Simulation summary

Mo(110), with half a layer of O in threefold hollows (2×1) versus amorphous SiO2 with 4.1 OH per nm², initial uptake of RuO4 with no inhibitor, precursor partial pressure 10 Pa / transition-state theory on r2SCAN+rVV10 (no better than guessing on published processes) (remark: this method missed its lab check on sticking probabilities; first steps on ideal surfaces, not a film's selectivity; one patch of a glass that a learned potential made; the limits are for a further step that takes 1 s or no time; the slab has a lower form; this approach missed its lab check on selectivity; uptake on O-covered Mo may be too high) / lower limit of log10 of the uptake rate on O-covered Mo over that on SiO2 (150 °C) 11.3 / lower limit of log10 of the uptake rate on O-covered Mo over that on SiO2 (250 °C) 10.0 / lower limit of log10 of the uptake rate on O-covered Mo over that on SiO2 (350 °C) 9.1 / upper limit of log10 of the uptake rate on O-covered Mo over that on SiO2 (150 °C) 23.4 / upper limit of log10 of the uptake rate on O-covered Mo over that on SiO2 (250 °C) 22.0 / upper limit of log10 of the uptake rate on O-covered Mo over that on SiO2 (350 °C) 21.1